hydrogen interstitial defect in amorphous In-Ga-Sn oxide of metal composition In:Ga:Sn = 4:1:1 by DD-PBE0 (remark: a learned potential made the glass; not checked against measurements) => standard deviation over sites of the transition level (+1/-1, counting only the hydride at -1) 0.26 eV
aqueous etching of the Si–O linkage of the cluster Si(OH)3-OB(OH)2, modelling borosilicate glass, by HF2⁻ and NH4⁺, 3 further explicit waters, etchant at 1 mol/L, its parts already together, associative path by LC-ωPBE-D3(BJ)/SMD//B3LYP-D4 (remark: this method missed its lab check) => Gibbs energy of the reactant complex relative to the separated reactants (25 °C) 8.8 kJ/mol, Gibbs energy of the first transition state relative to the separated reactants (Si-F forms, 25 °C) 43.6 kJ/mol, Gibbs energy of the first intermediate relative to the separated reactants (adduct, 25 °C) 26.8 kJ/mol, Gibbs energy of the second transition state relative to the separated reactants (2 H transfers, 25 °C) 37.8 kJ/mol, Gibbs energy of the second intermediate relative to the separated reactants (adduct, 25 °C) 32.8 kJ/mol, Gibbs energy of the third transition state relative to the separated reactants (Si-O breaks, 25 °C) 39.1 kJ/mol
gas-phase abstraction Rh(EtCp)(CO)2 + O → Rh(cyclo[C(CHCH3)CHCHCHCH])(CO)2 + OH by ωB97X-D3(BJ) => activation entropy at 298 K and 1 bar (from separated reactants, triplet path) -129.6 J/(mol K), zero-point contribution to the activation enthalpy (from separated reactants, triplet path) -13.9 kJ/mol
atomic Si on the Rh(211) stepped surface, 1.4 Si atoms/nm², most stable site by r2SCAN+rVV10 on rescaled rev-vdW-DF2 geometries (remark: the same calculation in rev-vdW-DF2 missed its lab check on pure metals; the slab may have a lower magnetic state) => adsorption energy (Si taken from solid Si, negative if exothermic) -2.39 eV
bare TiN(100), C atom (in C11H10Co2O5; bonded to 2 C and 2 Co) of the adsorbed product of the step CCTBA → CO* + C11H10Co2O5* (CCTBA dissociates at its Co-C bond), coverage 0.86 per nm² by r2SCAN on r2SCAN+rVV10 geometries (remark: the product may have lower forms) => Bader charge of C (ground state) -0.40 e
TaP (space group I41md), free-standing 3.04 nm thick (112) film, 28 atomic layers, unlike faces with the top one Ta-terminated, 300 K, current along [11-1] by PBEsol + non-self-consistent spin-orbit coupling on rescaled r2SCAN geometries (remark: not checked against measurements; functionals differ widely on its moments) => ballistic conductance per width 3.84 G₀/nm, ballistic conductance per cross-sectional area 0.0983 ×10¹⁵ S/m², ratio to the bulk's ballistic conductance per area 4.17, ratio to the bulk's conductivity (at the same constant relaxation time) 2.60
polar tetragonal (P4mm) PbTiO3(001) slab between the (001) faces of two short-circuited silver electrodes, 16 cation planes thick, ending in TiO2 below and PbO above, fcc Ag strained to fit the film, abrupt single-domain model, polarized toward the top interface, reached by spontaneous reversal from the opposite polarity by PBEsol on r2SCAN+rVV10 geometries (remark: not checked against measurements; the electrode is strained by up to 5.0%; sensitive to the k-mesh; a band edge is near the Fermi level in r2SCAN+rVV10, so carriers may spill into the film) => out-of-plane electric field in the film (negative if it opposes the polarization) -2.6 MV/cm
YF3 surface with (010) orientation, ligand transfer F* + AlCl(CH3)2 → Cl* + AlF(CH3)2, which hands Cl to a top Y atom (originally bonded to 8 F), 1.66 nm² cell by HSE06-D3(BJ)//r2SCAN+rVV10 (remark: r2SCAN+rVV10 missed its lab check on barriers; a higher saddle may lie on the way; a lower path may exist) => activation barrier (from the adsorbed state) 0.37 eV, transition-state energy (relative to the separated reactants) -1.22 eV, reverse barrier (from the adsorbed products) 0.81 eV, overall barrier (largest rise from any state to a later one, desorption included) 1.88 eV